DFT results

## Fe7Ta6 mu phase, (10-11) surface plane, film thickness 4.1 Å
PBEsol+DMFT results
largest long-lived d-shell local moment in the paramagnetic state: 1.943 μB
instantaneous d-shell moment (maximum over sites): 2.441 μB
quasiparticle mass enhancement: 3.279

## gamma-GaSe [R3m], Ru substituting for Ga (site 2 of 2), 1 in 14
PBEsol+DMFT results
largest long-lived d-shell local moment in the paramagnetic state: 0.734 μB
instantaneous d-shell moment (maximum over sites): 1.539 μB

## tetragonal Cr2V [I4/mmm], (001) surface plane, film thickness 17.2 Å
PBEsol+DMFT results
largest long-lived d-shell local moment in the paramagnetic state: 2.183 μB
instantaneous d-shell moment (maximum over sites): 2.944 μB

## tetragonal BiPd5Mn [P4/mmm], neutral Pd monovacancy (V_Pd) (12-fold site), calculated in a cell of 28 atoms
PBEsol+DMFT results
largest long-lived d-shell local moment in the paramagnetic state: 4.156 μB
instantaneous d-shell moment (maximum over sites): 4.227 μB